First-principles data

Task: estimate the DFT (r2SCAN) result for Ca3Pd2In3Ge (P-62m).
Answer: elastic constant (C11) 105 GPa, elastic constant (C12) 46.2 GPa, elastic constant (C13) 40.4 GPa, elastic constant (C33) 84.1 GPa and elastic constant (C44) 34.3 GPa

Task: estimate the DFT (r2SCAN) result for epsilon-Cu3Sn (Cmcm).
Answer: elastic constant (C44) 56.0 GPa, elastic constant (C55) 59.5 GPa and elastic constant (C66) 35.3 GPa

Task: estimate the r2SCAN+rVV10 result for NbPd2Te3 (P21/m).
Answer: elastic constant (C44) 37.8 GPa, elastic constant (C55) 20.8 GPa, elastic constant (C66) 19.9 GPa, elastic constant (C15) 5.7 GPa, elastic constant (C25) 9.4 GPa and elastic constant (C35) 24.1 GPa

Q: What does DFT (r2SCAN) give for Hf2Pt2AlSb (I-42d)?
A: The elastic constant (C11) is 231 GPa, the elastic constant (C12) is 114 GPa, the elastic constant (C13) is 111 GPa, the elastic constant (C33) is 228 GPa, the elastic constant (C44) is 80.9 GPa and the elastic constant (C66) is 80.1 GPa.